Simulation summary

Within DFT-LDA, orthorhombic Rb2Pt3S4 (space group Fmmm) (-3% biaxial strain in the (001) plane) is found to have a computed E_gap of 1.12 eV. tetragonal TaMn4Mo5 (space group P4/mmm) was studied in DFT-LDA, where its computed E_gap equals 0.00 eV.